Calculated properties

HSE06 gives In₃NP₂ (Imm2) a computed band gap of 0.3 eV.

HSE06 gives fluorite-type radium fluoride a computed band gap of 7.9 eV.

DD-r2SCANH gives Sc4InAl3N8 (R3m) a computed band gap of 1.6 eV.

HSE12s predicts that MgZr₂Au (P4mm) (keeping the MgZr₂Rh lattice) has a computed band gap of 0.0 eV.

PBEsol predicts that B₃PAsSb (Cm) has a computed band gap of 0.6 eV.

HSE06 gives Ti8MgCd3 (C2/m) a computed band gap of 0.0 eV.

As measured, AlN (adamantine, P63mc) has a band gap of 6.2 eV (300 K). LDA gives rock-salt aluminum nitride a computed band gap of 4.6 eV.

HSE06 predicts that MoAgNi2 (I-4m2) has a computed band gap of 0.0 eV.

HSE06 gives ScHf₄Ti (Amm2) (+2.4% biaxial strain in (100), no Poisson relaxation) a computed band gap of 0.0 eV.

RS-DDH predicts that Mg2SSe (R-3m) (+1% biaxial strain in the (0001) plane) has a computed band gap of 3.1 eV.

As measured, unstrained Mo2C (hexagonal, L'3 type, P63/mmc) has a band gap of 0 eV (a metal, no gap). r2SCAN gives Mo2C (P-3m1) (on the lattice of Ta2C) a computed band gap of 0.0 eV.

HSE06 predicts that ordered Hf₀.₅Zr₀.₅AgCuAl (P4̄m2) has a computed band gap of 0.0 eV.